With r2SCAN+rVV10, we obtain for an unsupported 8-cation-layer HfO2 (112) slab cleaved from the tetragonal P42/nmc phase (indexed in a 3.6 × 3.6 × 5.2 Å basis, double-sided H2O adsorption, 3 per side per 36 Å² cell) (remark: not checked against measurements; it may have no barrier to the lower form; only metastable) a mean cation Bader charge in cation layer 1 (counted from the surface, mean of both faces) of 2.66 e, a mean cation Bader charge in cation layer 2 (counted from the surface, mean of both faces) of 2.67 e, a mean cation Bader charge in cation layer 3 (counted from the surface, mean of both faces) of 2.67 e and a mean cation Bader charge in cation layer 4 (counted from the surface, mean of both faces) of 2.67 e. With r2SCAN+rVV10, we obtain for a slab model of the monoclinic ZrO2 (110) surface (P21/c, free-standing, 8 cation layers) (NH-for-O exchange at a coverage of 1 per 39 Å² on each surface) (remark: not checked against measurements) a mean cation Bader charge in cation layer 1 (counted from the surface, mean of both faces) of 2.57 e, a mean cation Bader charge in cation layer 2 (counted from the surface, mean of both faces) of 2.63 e, a mean cation Bader charge in cation layer 3 (counted from the surface, mean of both faces) of 2.67 e and a mean cation Bader charge in cation layer 4 (counted from the surface, mean of both faces) of 2.67 e. Calculations on a slab model of the monoclinic Hf0.5Zr0.5O2 (010) surface (P21/c, free-standing, 6 cation layers) (clean (2×1) slab, Hf planes alternating with Zr planes) with r2SCAN+rVV10 (remark: not checked against measurements) yield a mean cation Bader charge in cation layer 1 (counted from the surface, mean of both faces) of 2.62 e, a mean cation Bader charge in cation layer 2 (counted from the surface, mean of both faces) of 2.65 e and a mean cation Bader charge in cation layer 3 (counted from the surface, mean of both faces) of 2.66 e.